Simulation summary

* cesium magnesium antimonide CsMgSb (No. 129): DFT-PBEsol (remark: without LO-TO splitting) highest phonon wavenumber at q = 0 (without LO–TO splitting) 253 cm⁻¹
* vanadium diboride (No. 166), using the WB₂ cell parameters: DFT-PBEsol (remark: without LO-TO splitting) highest phonon wavenumber at q = 0 (without LO–TO splitting) 899 cm⁻¹
* Sc₄NS₃ (No. 65): DFT-PBEsol (remark: without LO-TO splitting) highest phonon wavenumber at q = 0 (without LO–TO splitting) 422 cm⁻¹
* CdZn₃SSe₃ (No. 156): DFT-r2SCAN (remark: without LO-TO splitting) highest phonon wavenumber at q = 0 (without LO–TO splitting) 315 cm⁻¹
* Ta₃AlC₂ MAX phase: DFT-PBEsol (remark: without LO-TO splitting) highest phonon wavenumber at q = 0 (without LO–TO splitting) 708 cm⁻¹
* Ge₈SiC (No. 44), (001) in-plane biaxial strain of -3.6%, no out-of-plane cell relaxation: PET-OMAD-S (machine-learned potential) (remark: without LO-TO splitting) highest phonon wavenumber at q = 0 (without LO–TO splitting) 548 cm⁻¹
* γ-CuTi-type TiAg: DFT-r2SCAN (remark: without LO-TO splitting) highest phonon wavenumber at q = 0 (without LO–TO splitting) 302 cm⁻¹
* Cs3SO4H (P-43m): DFT-PBEsol (remark: without LO-TO splitting) highest phonon wavenumber at q = 0 (without LO–TO splitting) 1052 cm⁻¹
* lutetium tantalum sulfide LuTaS₄ (No. 13): DFT-HSE06 (remark: without LO-TO splitting) highest phonon wavenumber at q = 0 (without LO–TO splitting) 441 cm⁻¹
* La₄Pd₂Zn₂BC (No. 139), uniaxially strained by -2.4% along [100]: PET-MAD-S 1.6 (machine-learned potential) (remark: without LO-TO splitting) highest phonon wavenumber at q = 0 (without LO–TO splitting) 755 cm⁻¹
* Mg₄SSe₂Te (No. 115), ε = +1.6% along [110], all other strain components zero: DFT-PBEsol (remark: without LO-TO splitting) highest phonon wavenumber at q = 0 (without LO–TO splitting) 327 cm⁻¹
* Y₂CuZnAs₂O₂ (No. 115), (110) in-plane biaxial strain of +2.4%, no out-of-plane cell relaxation: DFT-r2SCAN (remark: without LO-TO splitting) highest phonon wavenumber at q = 0 (without LO–TO splitting) 527 cm⁻¹
* cesium potassium gold antimonide Cs₃K₂AuSb₂ (No. 166): r2SCAN+D4 (remark: without LO-TO splitting) highest phonon wavenumber at q = 0 (without LO–TO splitting) 162 cm⁻¹
* intermetallic MnFe₂Sn (No. 225): DFT-HSE06 (remark: not the ground state; doubtful; without LO-TO splitting) highest phonon wavenumber at q = 0 (without LO–TO splitting) 236 cm⁻¹
* Li₂ZnSiTe₄ (No. 121): BLYP+D3(BJ)-ATM (remark: without LO-TO splitting) highest phonon wavenumber at q = 0 (without LO–TO splitting) 396 cm⁻¹
* Ti2TaAl3 (Pmmm): DFT-HSE06 (remark: without LO-TO splitting) highest phonon wavenumber at q = 0 (without LO–TO splitting) 322 cm⁻¹
* cobalt distannide (No. 225), -1% equibiaxial strain in (001): DFT-HSE06 (remark: without LO-TO splitting) highest phonon wavenumber at q = 0 (without LO–TO splitting) 202 cm⁻¹
* CuTlTe2 (I-42d): DFT-r2SCAN (remark: without LO-TO splitting) highest phonon wavenumber at q = 0 (without LO–TO splitting) 168 cm⁻¹
* Ga3AsN2 (Cmc21): DFT-r2SCAN (remark: without LO-TO splitting) highest phonon wavenumber at q = 0 (without LO–TO splitting) 606 cm⁻¹
* gallium niobate (No. 12), +1.5% equibiaxial strain in (010): DFT-r2SCAN (remark: without LO-TO splitting) highest phonon wavenumber at q = 0 (without LO–TO splitting) 893 cm⁻¹
* lithium gallium bromide Li₄GaBr₅ (No. 87): DFT-HSE06 (remark: without LO-TO splitting) highest phonon wavenumber at q = 0 (without LO–TO splitting) 278 cm⁻¹
* SrCa₂SSe₂ (No. 71), (001) in-plane biaxial strain of -3.6%, no out-of-plane cell relaxation: DFT-PBEsol (remark: without LO-TO splitting) highest phonon wavenumber at q = 0 (without LO–TO splitting) 273 cm⁻¹
* Al₄NPAs₂ (No. 111): DFT-HSE06 (remark: without LO-TO splitting) highest phonon wavenumber at q = 0 (without LO–TO splitting) 511 cm⁻¹
* L12 HfPt₃: DFT-HSE06 (remark: without LO-TO splitting) highest phonon wavenumber at q = 0 (without LO–TO splitting) 168 cm⁻¹
* SnGe (C2/m), at 4 GPa: DFT-PBEsol (remark: without LO-TO splitting) highest phonon wavenumber at q = 0 (without LO–TO splitting) 285 cm⁻¹
* HfNbVN3 (Cm): DFT-PBEsol (remark: without LO-TO splitting) highest phonon wavenumber at q = 0 (without LO–TO splitting) 662 cm⁻¹
* Ga2InAs3 (P3m1): DFT-PBEsol (remark: without LO-TO splitting) highest phonon wavenumber at q = 0 (without LO–TO splitting) 254 cm⁻¹
* GeSi4 (I-4m2): BLYP (remark: without LO-TO splitting) highest phonon wavenumber at q = 0 (without LO–TO splitting) 470 cm⁻¹
* Na2AgCl3 (Immm), +2% biaxial strain in the (001) plane, other dimensions held: DFT-r2SCAN (remark: without LO-TO splitting) highest phonon wavenumber at q = 0 (without LO–TO splitting) 169 cm⁻¹
* iron hafnium silicide Fe₄HfSi₃ (No. 123): DFT-PBEsol (remark: without LO-TO splitting) highest phonon wavenumber at q = 0 (without LO–TO splitting) 436 cm⁻¹
* intermetallic CoPdAg₂In (No. 156): DFT-HSE06 (remark: without LO-TO splitting) highest phonon wavenumber at q = 0 (without LO–TO splitting) 212 cm⁻¹
* CdSO4 (Cmcm): DFT-r2SCAN (remark: without LO-TO splitting) highest phonon wavenumber at q = 0 (without LO–TO splitting) 1199 cm⁻¹